{"formula": "Ba3ZrTiRuO9", "sg": "Amm2", "case": "at the lattice parameters of Sr3ZrTiRuO9", "xc": "HISS", "calculated VBM–CBM gap [eV]": 0.0}